With r2SCAN+rVV10, we obtain for the α-quartz SiO₂(0001) surface bearing 9.7 geminal silanols per nm², with 9.7 OH per nm² then replaced by F (in-plane supercell area: 1.44 nm2) (remark: from a provisional projection) an average Si-O back-bond ICOHP before surface modification (bonds that stay intact, surface Si that receives 2 added F) of -8.92 eV and a mean ICOHP of the intact Si–O back bonds after modification, for surface Si bonded to 2 added F of -9.16 eV. Calculations on a Fe_Zr center in m-ZrO₂ (charge -1, spin 5/2, about C1 symmetry, nucleus: O with 1 Fe at 1.96 Å and 2 Zr at 2.03 to 2.14 Å, 1.96 Å from the atom with the most spin) with r2SCAN on HSE06 geometries yield a ¹⁷O quadrupolar coupling constant CQ of -1.34 MHz and a Voronoi atomic spin population ρ of 0.158 electrons. With PBEsol, we obtain for the Σ5 (310)[001] symmetric tilt coincidence-site-lattice boundary in CsCl-type RuAl with Si occupying the Al site (Γ = 1/0.84 atoms/nm²) (remark: not checked against measurements) a Rice-Wang embrittlement energy per solute atom, signed negative for embrittlers and positive for cohesion enhancers, solute at its lowest-energy site on either fracture surface of 0.19 eV. With r2SCAN+rVV10, we obtain for a polar o-phase (Pca21) HfO₂ (011) film with 8 layers of metal ions and vacuum on both sides (clean slab at -1.5% equibiaxial strain, polar axis along [001], surfaces named for the initial (as-cut) polarization direction) (remark: not checked against measurements; the film left that phase as it relaxed, and what it became depends on the search; the k-mesh can miss a band edge) an ionization energy (IE) of the surface toward which the polarization points of 6.04 eV, an ionization energy of the negative polar surface of 6.04 eV, an electron affinity of the positive polar surface of 1.76 eV, an electron affinity (negative polarization face) of 1.76 eV and a calculated VBM–CBM gap (counting any surface states) of 4.28 eV. Calculations on ZnO (P63mc) with Ga on 1.39% of the Zn sites (5.9×10²⁰ cm⁻³) (periodic array of neutral dopants, at the undoped r2SCAN lattice, no spin-orbit coupling) with r²SCAN (remark: the same calculation in HSE06 missed its lab check) yield a calculated Δ(EC − EV) on doping for the host-like band edges of -0.027 eV. With r2SCAN-D4//ωB97X-D3(BJ), we obtain for the gas-phase dissociative electron attachment e⁻ + SnCl3(OiPr) → SnCl3 + OiPr⁻ (remark: not checked against measurements) an Eth (thermochemical, 0 K) of 1.25 eV. Calculations on the reaction [C5H7O2]* + HfI4 → I* + [C5H7O2]HfI3* at a full inhibitor layer of acetylacetone (enol) (bound by Hacac → C5H7O2* + ½ H2; 2.7 per nm²) on clean W(110) surface (at a gas pressure of 10 Pa, in a 1.48 nm² simulation cell) with transition-state theory on r2SCAN+rVV10 (remark: not checked against measurements; the product can fall back, so it assumes a further step that takes 1 s; with estimated vibrations) yield a common logarithm of the net per-site reaction rate in s⁻¹ at 150 °C, competition from other reactions ignored of -13.9, a common logarithm of the net per-site reaction rate in s⁻¹ at 250 °C, competition from other reactions ignored of -12.7 and a common logarithm of the net per-site reaction rate in s⁻¹ at 350 °C, competition from other reactions ignored of -12.9. Calculations on a B_O center in corundum-type Ga₂O₃ (optimal growth conditions for doping, B at -1.53 eV and O at -3.34 eV on a chemical-potential scale where the pure elements are 0) with r2SCAN with HSE06 band edges (remark: a lower state may be missing; not checked against measurements) yield a defect formation energy of the +1 charge state for EF at the valence band edge of 1.96 eV and a defect formation energy of the 0 charge state for EF at the valence band edge of 6.60 eV. Calculations on nitrogen incorporated in place of oxygen in an amorphous Ga-Zn-O network (Ga-to-Zn ratio of 1 to 5) (charge +1, as N bonded to an O, with O bonded to Zn at 2.01 Å, Zn at 2.17 Å, and N bonded to Zn at 1.87 Å, Zn at 2.03 Å, Zn at 2.08 Å) with r²SCAN (remark: a learned potential made the glass; the holes would rather be in the valence band) yield an O-N bond length of 1.534 Å, a wavenumber of the highest harmonic normal mode of the defect in a frozen host of 768 cm^-1, a Bader charge of that O of -0.85 e and a Bader charge of that N of -0.88 e. Calculations on an O atom (neighbours Ga at 1.83 Å (which has 4 O), Zn at 1.89 Å (4 O), Ga at 2.00 Å (4 O), In at 2.65 Å (6 O); 2.06 Å from the defect) at an O vacancy (charge +2; the missing O was bonded to 2 Ga and 1 Zn; nearest metals Ga at 1.9 Å, Zn at 1.9 Å, Ga at 2.0 Å, Zn at 3.2 Å and Zn at 3.3 Å) in a-InGaZnO₄ obtained at a quenching rate of 3 K ps⁻¹ with LAK ΔSCF on r2SCAN geometries (remark: not checked against measurements; a learned potential made the glass; without the cell's charged background, about 0.2 eV higher per unit of positive charge) yield an EB(O 1s) − ⟨EB(O 1s, defect-free film)⟩ of 0.63 eV. With HSE06 (partly with r2SCAN force constants) + T-matrix and Boltzmann transport, we obtain for Au on Al's site in wurtzite AlN (P63mc) (charge +1, 3 unpaired electrons, no free-carrier scattering, 1e20 defects/cm³, averaged over directions) (remark: the same calculation in r2SCAN missed its lab check on dopants that give free carriers; leaves out scattering by the defect's spin or reorientation; from a small supercell, whose images affect the defect strongly) a lattice thermal conductivity κL at 300 K in the mass-only approximation for defect scattering of 119 W m⁻¹ K⁻¹. With RPBE//rev-vdW-DF2, we obtain for the reaction cyclo[CCCHCHCH]* → CCHCHCHC* on Si/Ti-terminated C54-TiSi2(131) (axes a < b < c) (remark: not checked against measurements) a reaction energy E_rxn, non-interacting separate adsorbates of 0.53 eV. Calculations on gaseous CoH(CO)3⁺ (doublet, cation of: tricarbonylhydridocobalt) with ωB97X-D3(BJ) yield a Co–H distance of 1.475 Å, a shortest center-to-ligand Co-C distance of 1.872 Å, a longest centre–ligand distance r_max(Co–C) of 1.952 Å, a smallest ∠(C–Co–C) of 101 degrees, a max. bond angle C-Co-C of 158 degrees and a narrowest C–Co–H angle of 79 degrees. Calculations on the band of the Si-H stretch of SiH bonded to two Ge and Si (mixed with the Si-H stretch of SiH bonded to three Ge; 2 modes per cell) at the reacting site before the step Si-H* + Hf(NMe2)4 → Si-Hf(NMe2)3* + HNMe2 on H-terminated Si₀.₅Ge₀.₅(100)-(2×1) (one H per dimer atom) (slab model with a cell area of 1.2 nm²) with PBEsol (remark: one random arrangement of the alloy) yield a mean length of the bonds involved in the stretch of 1.507 Å. Calculations on the gas-phase dissociation GaCl2(StBu) → GaCl(StBu) + Cl with r2SCAN-D4//ωB97X-D3(BJ) (remark: not checked against measurements) yield a 0 K bond dissociation energy of 4.16 eV. With HSE06 ΔSCF on r2SCAN+rVV10 geometries, we obtain for a surface Ga atom (bonded to 3 N, and to O of the adsorbate; level with the adsorbate-free surface's top heavy atom) beside reacted acetic acid (split into C2H3O2 (on Ga) and H (on N)) on pristine GaN (101̄0) facet (adsorbate coverage of 1.01 per nm²) (remark: its lab check passed, but had no case like this; its calibration, in a metal, may not carry over; other products may be lower) a Ga 2p3/2 BE (vs. E_vac of the adsorbate-free surface, one-point calibration to experiment) of 1121.85 eV. With PBEsol, we obtain for anatase TiO2 with 2 N for O and 1 O vacancy in 16 formula units (lowest arrangement found, stress-free, space group Pm) (remark: not checked against measurements) a lowest non-acoustic phonon frequency at the gamma point (47-atom cell, LO-TO splitting omitted) of 58 cm^-1 and an ω_max(Γ) (optical modes, 47-atom cell, no LO-TO splitting) of 994 cm^-1. With ωB97M-V//ωB97X-D3(BJ), we obtain for gaseous WCl5(C2H4) (name: pentachloro(ethylene)tungsten) a W 5d weight in the hole orbital created by vertical ionization of 61 %, a Cl 3p weight in the hole orbital created by vertical ionization of 35 % and a r.m.s. radius of the orbital that loses an electron on vertical ionisation of 1.8 Å. Calculations on an O atom (bonded to 1 In and 3 Zn; 3.87 Å from the defect) at interstitial H (charge -1; as a hydroxyl; nearest metals In at 2.6 Å, In at 2.6 Å, Zn at 2.7 Å, In at 2.7 Å and Zn at 2.7 Å) in amorphous In-Zn oxide (In:Zn = 1:1) with HSE06 on r2SCAN geometries (remark: such values missed their lab check; a learned potential made the glass; the structure isn't a minimum in HSE06; it may ionize in a larger cell; metals trap two of the electrons, and in HSE06 such forms are almost never as stable as charge +1; includes a lasting rearrangement of the glass) yield an oxygen-17 quadrupolar coupling C_Q of -2.26 MHz. Calculations on an O atom (bonded to 1 In and 3 Zn; 3.04 Å from the defect) at an O vacancy holding one H (charge -1; as H on metal; the missing O was bonded to 1 In, 2 Ga and 1 Zn; nearest metals Ga at 1.6 Å, In at 1.8 Å, Ga at 2.1 Å, Zn at 2.6 Å and Zn at 3.6 Å) in amorphous In-Ga-Zn-O (In:Ga:Zn = 1:2:1) with r²SCAN (remark: not checked against measurements; a learned potential made the glass; metals trap two of the electrons, and in HSE06 such forms are almost never as stable as charge +1; without the cell's charged background, about 0.2 eV higher per unit of positive charge; with the core hole its sign may differ) yield an initial-state O 1s core-level binding energy shift relative to the O average in the defect-free film of -0.40 eV and an O 1s BE shift (initial state only, same atom, defective minus pristine) of -0.28 eV. With r2SCAN-D4//ωB97X-D3(BJ), we obtain for the gas-phase dissociative electron attachment e⁻ + Bi(OH)2 → Bi(OH)⁻ + OH (remark: not checked against measurements) an Eth (thermochemical, 0 K) of 1.58 eV. Calculations on a C atom (bonded to H and 2 C; one of 3 alike) of intact adsorbed benzaldehyde on clean Cu(111) surface (adsorbate coverage of 1.14 per nm²) with r2SCAN ΔSCF on r2SCAN+rVV10 geometries (remark: not checked against measurements) yield a core-level C 1s binding-energy shift (relative to C bonded to H and 2 C in gaseous benzaldehyde, 1.39 and 1.39 Å from its heavy neighbours, after adding the adsorbate-free surface's work function) of -1.64 eV, an initial-state part of the C 1s shift (relative to C bonded to H and 2 C in gaseous benzaldehyde, 1.39 and 1.39 Å from its heavy neighbours, after adding the adsorbate-free surface's work function) of 1.51 eV and a final-state (screening) part of the C 1s shift (relative to C bonded to H and 2 C in gaseous benzaldehyde, 1.39 and 1.39 Å from its heavy neighbours, after adding the adsorbate-free surface's work function) of -3.15 eV. With transition-state theory on rev-vdW-DF2//r2SCAN+rVV10 (no better than guessing on published processes), we obtain for the initial uptake of bis(cyclopentadienyl)ruthenium after the inhibitor acetic acid (100 Pa; a layer with a one-molecule gap in each cell wherever it stays, which leaves SiOCH with none) on bare Cu(111) versus methylated amorphous SiO2 (a model of SiOCH), with 2.8 Si-CH3 and 1.4 OH per nm² (precursor at 10 Pa) (remark: this method missed its lab check on sticking probabilities; first steps on ideal surfaces, not a film's selectivity; one patch of a glass that a learned potential made; the slab may have a lower form; this approach missed its lab check on selectivity; uptake on Cu(111) is rough; uptake on SiOCH may be too low) a lg of the substrate-to-substrate uptake rate ratio, Cu(111) divided by SiOCH, T = 150 °C of -6.8, a lg of the substrate-to-substrate uptake rate ratio, Cu(111) divided by SiOCH, T = 250 °C of -6.3 and a lg of the substrate-to-substrate uptake rate ratio, Cu(111) divided by SiOCH, T = 350 °C of 8.5. With ωB97M-V/C-PCM//B3LYP-D4 with no outer waters, we obtain for the aqueous equilibrium [Cu(H2O)4]⁺ + C7H5O2⁻ ⇌ [Cu(C7H5O2)(H2O)2] + 2 H2O (ligand, in any protonation state: benzoate) (remark: the same calculation in ωB97M-V/SMD missed its lab check) a log K for binding at 25 °C of 8.6. Calculations on a Vac_C center in diamond (C) (total spin moment of 1 μB in the +1 charge state and 0 μB in the 0 charge state) with r²SCAN (remark: the spin is unsure; may be a broken-symmetry spin state; this method missed its lab check) yield a (+1/0) defect level above the top of the valence band of 0.38 eV and a (+1/0) defect level below the bottom of the conduction band of 3.97 eV. With PBEsol, we obtain for Cl replacing Al at the coincidence heterointerface of IrAl(110) and the Ta-terminated (0001) face of WC-prototype TaN (areal solute density 1/1.14 nm⁻², commensurate 9:16 surface cells, θ = 5.9°, ε(TaN) = -0.4%, -4.2%) (remark: the same calculation in r2SCAN missed its lab check; an idealized interface, with no sites tried inside the TaN; the conductor would break within itself first) a free-surface minus interface segregation energy per solute atom (Rice-Wang, negative = embrittling), with the solute on the IrAl fracture surface of -1.73 eV. Calculations on the initial uptake of bis(ethylbenzene)molybdenum after the inhibitor aniline (100 Pa; a full layer wherever it stays) on TiN(100) (bare) versus OH-terminated a-Al₂O₃ at 7.2 per nm² (precursor partial pressure 10 Pa) with transition-state theory on rev-vdW-DF2//r2SCAN+rVV10 (no better than guessing on published processes) (remark: this method missed its lab check on sticking probabilities; first steps on ideal surfaces, not a film's selectivity; one patch of a glass that a learned potential made; the slab has a lower form; this approach missed its lab check on selectivity; uptake on TiN(100) may be too low) yield a log₁₀(r(TiN(100))/r(Al₂O₃)), T = 150 °C of -39.3. Calculations on CCCHCHCC on Al/Ir-terminated IrAl(110) with r2SCAN+rVV10//rev-vdW-DF2 (remark: the same calculation in rev-vdW-DF2 missed its lab check) yield a ΔEf [CH₄(g)/H₂(g) reference] of 9.10 eV. Calculations on a freestanding [101̄0]-oriented nanowire, 0.86 nm in diameter, of Co (P6₃/mmc) (periodic cell containing 24 atoms) with PBEsol (remark: a lower magnetic state may have been missed) yield a g(EF), electronic density of states per atom at the Fermi level of 1.32 states/(eV atom). Calculations on an O atom (bonded to 3 In and 1 Zn; 3.14 Å from the defect) at an O vacancy (charge 0; the missing O was bonded to 4 In; nearest metals In at 2.0 Å, In at 2.0 Å, In at 2.5 Å, In at 3.0 Å and Zn at 3.4 Å) in amorphous In-Ga-Zn-O (In:Ga:Zn = 10:1:1) with HSE06 on r2SCAN geometries (remark: such values missed their lab check; a learned potential made the glass; it may ionize in a larger cell) yield an oxygen-17 quadrupolar coupling C_Q of 2.25 MHz. Calculations on a Tc_Si center in diamond cubic Si (Fd3̄m) (charge +1, spin 1, about Td symmetry, nucleus: Tc with 4 Si at 2.41 to 2.42 Å, part of the defect and with the most spin) with PBEsol on HSE06 geometries (remark: transition-metal guests' couplings missed their lab check; not fully relaxed; another electronic state than HSE06's; not a gapped ground state in this method; the orbital term is left out, and may be large) yield an isotropic ⁹⁹Tc hyperfine coupling a of -23.7 MHz and an axial ⁹⁹Tc hyperfine coupling b (A∥ = a + 2b) of 0.00 MHz. With transition-state theory on r2SCAN+rVV10, we obtain for the reaction [C2H3O2]* + Hf(NMe2)4 → NMe2* + [C2H3O2]Hf(NMe2)3* (Hf(NMe2)4 = tetrakis(dimethylamido)hafnium) at a full inhibitor layer of acetic acid (bound by AcOH → C2H3O2* + ½ H2; 5.6 per nm²) on bare TiN(100) (1.78 nm² cell, gas at 10 Pa) (remark: not checked against measurements; from a constrained structure, not a true saddle; its electronic state is in doubt; the final products' energy is unknown; with estimated vibrations) a common logarithm of the net per-site reaction rate in s⁻¹ at 150 °C, competition from other reactions ignored of -39.4, a common logarithm of the net per-site reaction rate in s⁻¹ at 250 °C, competition from other reactions ignored of -33.3 and a common logarithm of the net per-site reaction rate in s⁻¹ at 350 °C, competition from other reactions ignored of -29.1.